Formula & Space group & Case & Theory & Remark & Result \\
\hline
wurtzite zinc oxide & - & Zn monovacancy adjacent to a Li atom occupying a Zn lattice site, charge -1, spin 1, about C1 symmetry, nucleus: Zn with 4 O at 1.90 to 2.02 Å, 3.92 Å from the atom with the most spin & r2SCAN on HSE06 geometries & - & quadrupole coupling eQVzz/h of ⁶⁷Zn 17.9 MHz; net spin on the atom (in its Voronoi cell) 0.011 electrons \\
monoclinic ZrO2 & P21/c & Zn on Zr's site, charge -1, spin 1/2, about C1 symmetry, nucleus: Zn with 3 O at 2.00 to 2.05 Å, part of the defect, 2.6 Å from the atom with the most spin & hybrid DFT (HSE06) & this charge is never the stable one & quadrupole coupling eQVzz/h of ⁶⁷Zn 22.6 MHz; field-gradient asymmetry η 0.32; net spin on the atom (in its Voronoi cell) 0.004 electrons; net s spin on the atom (in its PAW sphere) -0.003 electrons; net p spin on the atom (in its PAW sphere) -0.002 electrons; net d spin on the atom (in its PAW sphere) 0.008 electrons \\
InGaZnO4 & P2/m & N on O's site next to W on In's site, Ga and Zn ordered in rows, charge +1, spin 1/2, on the In site with 6 O at a mean 2.19 Å and the O site with 1 Ga and 3 In at a mean 2.15 Å, about Cs symmetry, nucleus: Zn with 4 O at 1.96 to 2.02 Å, 3.64 Å from the atom with the most spin, mean of 2 alike & hybrid DFT (HSE06) & sensitive to the k-mesh & quadrupole coupling eQVzz/h of ⁶⁷Zn 5.77 MHz; field-gradient asymmetry η 0.22; net spin on the atom (in its Voronoi cell) 0.001 electrons; net s spin on the atom (in its PAW sphere) 0.001 electrons; net p spin on the atom (in its PAW sphere) 0.001 electrons \\
α-Al2O3 & R-3c & Zn on Al's site next to a vacancy of Al, charge -1, spin 3/2, about C1 symmetry, nucleus: Zn with 6 O at 1.93 to 2.18 Å, part of the defect, 4.69 Å from the atom with the most spin & hybrid DFT (HSE06) & the ground state is unsure & quadrupole coupling eQVzz/h of ⁶⁷Zn 18.3 MHz; field-gradient asymmetry η 0.16; net spin on the atom (in its Voronoi cell) 0.035 electrons; net s spin on the atom (in its PAW sphere) -0.007 electrons; net p spin on the atom (in its PAW sphere) -0.006 electrons; net d spin on the atom (in its PAW sphere) 0.046 electrons \\
wurtzite AlN & P63mc & Zn on Al's site next to Zn on Al's site, charge +1, spin 3/2, about Cs symmetry, nucleus: Zn with 4 N at 1.93 to 2.17 Å, part of the defect, 2.17 Å from the atom with the most spin, mean of 2 alike & PBEsol on HSE06 geometries & - & quadrupole coupling eQVzz/h of ⁶⁷Zn 33.2 MHz; net spin on the atom (in its Voronoi cell) 0.118 electrons \\